Calculated properties

Compound, Case, Method, Remark, Result
rhombohedral antimony telluride, point defect Asᵢ, r2SCAN+rVV10 with HSE06 band edges, "an unsure finite-size correction; a lower state may be missing; spin-orbit coupling matters here, and is left out; a charge may not be stable; this method missed its lab check", transition level above valence band (+3/-1) 0.13 eV; transition level below conduction band (+3/-1) 0.30 eV
"anatase TiO₂:H (I41/amd) with H_O on 0.781% of O sites, 4.6×10²⁰ cm⁻³", "neutral dopants arranged periodically, cell fixed to the undoped r2SCAN cell", r2SCAN, not checked against measurements, change from spin-orbit coupling in the Fermi level's depth in the band (undoped host with as many electrons in rigid bands) 0.000 eV
SiH₂CH₃ on Ni/Si-terminated NiSi(111) at an EtCp precoverage of 1.9 per nm², slab area 1.54 × 10⁻¹⁴ cm² per cell, optB88-vdW//rev-vdW-DF2, the same calculation in rev-vdW-DF2 missed its lab check on clean surfaces; the clean surface's cell may differ in width, change in adsorption energy from the clean surface (positive if weaker) -0.03 eV
alpha-gallium oxide, "point defect Alᵢ, q = +3, defect density 1×10²⁰ cm⁻³, without phonon-carrier scattering, orientational average", HSE06 (partly with r2SCAN force constants) + T-matrix and Boltzmann transport, the same calculation in r2SCAN missed its lab check on dopants that give free carriers; the defect's scattering is probably a little low, lattice thermal conductivity at 200 K 16.0 W/(m K); lattice thermal conductivity at 400 K 8.51 W/(m K); lattice thermal conductivity at 600 K 6.01 W/(m K)
interstitial oxygen close to the interface of SiO₂ with the (001) face of silicon (model 3), "depth 2.4 Å in amorphous SiO₂ measured from interface 1, 2 Si bonds in the 0 charge state, 2 Si bonds in the -2 charge state, E_F at VBM(Si), chemical potential from isolated O₂", HISS, one site in one model; the defect moves or rebonds away from this site; not checked against measurements, formation energy (charge 0) 1.21 eV
amorphous InGaZnO_x (In/Ga/Zn molar ratio 10/1/1), "O atom (bonded to 2 In and 1 Zn at 1.99 to 2.08 Å), melt-quench model no. 5, without defects", r2SCAN, such values missed their lab check; a learned potential made the glass, quadrupole coupling C_Q of ¹⁷O 4.76 MHz; field-gradient asymmetry η 0.43
"OH- and H-passivated Si(100)-2×1 (one of each per dimer, OH lining one side of the row and H the other)", "O atom (in a molecule with no bond to the surface; bonded to H and S; donating an H bond to O) of intact adsorbed MeSO3H, coverage 0.85 × 10¹⁴ cm⁻²", PBEsol ΔSCF on r2SCAN+rVV10 geometries, "not checked against measurements; the surface is metastable, as it has a lower form; at best metastable, as a reacted form is lower", core-level O 1s binding-energy shift (relative to O bonded to H and S in gaseous MeSO3H) -2.16 eV
amorphous InGaZnO_x (In/Ga/Zn molar ratio 1/2/1), "O atom (bonded to 1 In, 1 Ga and 1 Zn; to 1 In, 1 Ga and 2 Zn without the defect; 3.92 Å from the defect) at interstitial H (charge -1; as a hydroxyl; nearest metals Zn at 2.3 Å, Zn at 2.4 Å, Ga at 2.6 Å, Zn at 2.8 Å and Ga at 3.1 Å)", HSE06 on r2SCAN geometries, "such values missed their lab check; a learned potential made the glass; metals trap two of the electrons, and in HSE06 such forms are almost never as stable as charge +1", quadrupole coupling C_Q of ¹⁷O 4.56 MHz
cubic scandium oxide, "point defect Inᵢ, minimum-energy geometry along the jump path", HSE06, a rival form or path lies close; not checked against measurements, "lowest principal value of the elastic dipole (positive if it expands the crystal) (charge +1, Fermi level at the valence band top) 19.9 eV; middle principal value of the elastic dipole (positive if it expands the crystal) (charge +1, Fermi level at the valence band top) 19.9 eV; highest principal value of the elastic dipole (positive if it expands the crystal) (charge +1, Fermi level at the valence band top) 22.9 eV"
I transfer from adsorbed SiIN(C(CH₃)(NCH(CH₃)₂))(CH(CH₃)₂) to the Co/Si-terminated CoSi₂(110) surface (forming SiN(C(CH₃)(NCH(CH₃)₂))(CH(CH₃)₂)* and I*), -, r2SCAN+rVV10//rev-vdW-DF2, "the same calculation in rev-vdW-DF2 missed its lab check; the barrier may be too low, as DFT didn't follow the whole path", activation barrier from the adsorbed reactant 0.29 eV
reaction AlH(dmap)* → AlH* + dmap* on Al/Cu-terminated η2-CuAl(001) (axes b < c < a), dmap: 1-dimethylamino-2-propoxide, rev-vdW-DF2, this method missed its lab check, activation barrier from the adsorbed reactant 1.19 eV
the gas-phase dissociative electron attachment e⁻ + V(NtBu)Cl3 → V(NtBu)Cl2 + Cl⁻, -, B2GP-PLYP-D3(BJ)//ωB97X-D3(BJ), not checked against measurements; the double hybrid and the other functionals disagree; spin-contaminated, thermochemical threshold energy at 0 K 1.31 eV